DFT results

| compound | symmetry | case | method | remark | result |
|---|---|---|---|---|---|
| Pt6Cu5Al | C2/m | Mn substituting for Cu (site 3 of 3), 1 in 15 | DFT-PBEsol | - | density of electronic states g(E) within roughly 0.4 eV on either side of the Fermi level 0.588 states/eV per atom; electron spin polarization in an energy window around EF 5.24 %; total spin moment ms of the cell 4.109 Bohr magnetons; maximum site-projected spin moment 3.468 Bohr magnetons |
| orthorhombic SrSnO2 | Pmmn | - | DFT (LDA) | - | E_f -2.30 eV atom⁻¹ |
| rhombohedral NaCrSe2 | R3m | substitutional As on the Se site (site 2 of 2), 1 of 14 replaced | optB88-vdW | doubtful: it includes the strain energy of another functional's geometry | substitution energy 1.81 eV |
| tetragonal TiWNiCu | P4mm | - | DFT-PBEsol | - | density of electronic states g(E) within roughly 0.4 eV on either side of the Fermi level 0.927 states/eV per atom; maximum site-projected spin moment 0.000 Bohr magnetons |
| cubic TiPdZnAl | F-43m | (110) slab, 8.7 Å thick film | DFT-HSE06 | doubtful: it includes the strain energy of another functional's geometry | E_surf 1.36 J/m2 |
| monoclinic WAs2 | C2/m | substitutional Ru on the W site, 1 of 12 replaced | TM | doubtful: it includes the strain energy of another functional's geometry | substitution energy -0.08 eV |
| tetragonal Rh5Ge7 | I4mm | substitutional Si on the Ge site (site 1 of 3), 1 of 21 replaced | PET-OMat-S (machine-learned potential) | - | substitution energy -0.22 eV |
| tetragonal Hf2NbGa | P4/mmm | (110) slab, 12.1 Å thick film | WC | - | density of electronic states g(E) within roughly 0.2 eV on either side of the Fermi level 1.170 states/eV per atom |